DFT results

Q: What does r2SCAN with HSE06 band edges give for Ta$_{2}$Si/Si(111), with segregated Sb (remark: this method failed its lab check)?
A: The Φ$_{Bn}$ is 0.41 eV and the Φ$_{Bp}$ is 0.71 eV.

Q: What does r2SCAN with HSE06 band edges give for ErS on c-BN(110) (remark: this method failed its lab check; 4f levels left out)?
A: The Φ$_{Bn}$ is 2.14 eV and the Φ$_{Bp}$ is 3.64 eV.

Q: What does r2SCAN with hybrid band edges give for the a-Ti$_{0.8}$Hf$_{0.2}$O$_{1.45}$N$_{0.36}$–GaN interface (remark: a learned potential made the glass; this method failed a lab check: barrier for electrons)?
A: The conduction band offset of Ti$_{0.8}$Hf$_{0.2}$O$_{1.45}$N$_{0.36}$ with respect to GaN is 0.434 eV.

Q: What does r2SCAN give for HfSi/Si(111), with segregated H?
A: The specific interfacial energy is 1.06 J m⁻².

Task: estimate the r2SCAN with HSE06 band edges result for the crystalline ReRu–a-HfO$_{2}$ interface, with 4.5 O/nm² at the interface (remark: a learned potential made the glass; doubtful).
Answer: Φ$_{Bp}$ 3.081 eV

Task: estimate the r2SCAN+rVV10 result for cubic NiAl(110) on β-PbF$_{2}$(110) (remark: this method failed a lab check: work of separation).
Answer: work of separation 1.22 J m⁻²

Q: What does r2SCAN+rVV10 give for R-3m Bi4Se3(0001) on P31c Si3N4(10-10) (remark: this method failed a lab check: work of separation)?
A: The work of separation is 1.08 J m⁻².

Q: What does r2SCAN+rVV10 give for tetragonal Nb$_{3}$B$_{2}$(100) on α-Al(100)?
A: The work of separation is 3.76 J m⁻², the shortest distance across the interface is 2.22 Å and the work function of Nb$_{3}$B$_{2}$ minus that of Al is -0.33 eV.

Task: estimate the r2SCAN+rVV10 with HSE06 band edges result for the cubic AlSb(100)/chalcopyrite ZnSnSb$_{2}$(100) interface, lattice match 3 (remark: not checked against measurements).
Answer: valence band offset of AlSb with respect to ZnSnSb$_{2}$ -0.62 eV and conduction band offset of AlSb with respect to ZnSnSb$_{2}$ 0.57 eV

Task: estimate the r2SCAN with HSE06 band edges result for YTe/diamond(001) (remark: this method failed its lab check).
Answer: Φ$_{Bn}$ 4.10 eV and Φ$_{Bp}$ 1.20 eV

Task: estimate the r2SCAN+rVV10 result for cubic TiIr$_{3}$(110) on tetragonal CuGaS$_{2}$(110) (remark: this method failed a lab check: work of separation).
Answer: work of separation 2.62 J m⁻²

Q: What does r2SCAN+rVV10 with dielectric-dependent hybrid r2SCAN band edges give for the tetragonal AgGaS$_{2}$(110)/tetragonal MgSiAs$_{2}$(110) interface (remark: not checked against measurements)?
A: The valence band offset of AgGaS$_{2}$ with respect to MgSiAs$_{2}$ is -0.80 eV and the conduction band offset of AgGaS$_{2}$ with respect to MgSiAs$_{2}$ is -0.13 eV.

Task: estimate the r2SCAN+rVV10 with HSE06 band edges result for the tetragonal SnF$_{4}$(001)/tetragonal BaMoO$_{4}$(001) interface.
Answer: valence band offset of SnF$_{4}$ with respect to BaMoO$_{4}$ -4.50 eV and conduction band offset of SnF$_{4}$ with respect to BaMoO$_{4}$ -4.48 eV

Q: What does r2SCAN+rVV10 with HSE06 band edges give for the rhombohedral CaPtF$_{6}$(12$\bar{3}$2)/hexagonal BN(0001) interface?
A: The valence band offset of CaPtF$_{6}$ with respect to BN is -2.01 eV and the conduction band offset of CaPtF$_{6}$ with respect to BN is -2.88 eV.

Task: estimate the HSE06 result for In in place of Si at the interface of NiSi(212) on Si(001) (1.69×10¹⁴ per cm²) (remark: an idealized interface; the same calculation in r2SCAN failed its lab check).
Answer: electron Schottky barrier height shift, doped minus undoped -0.03 eV

Task: estimate the r2SCAN+rVV10 result for orthorhombic Co$_{2}$Si(001) on monoclinic Al$_{2}$O$_{3}$(100).
Answer: shortest distance across the interface 2.12 Å and interface dipole 0.61 eV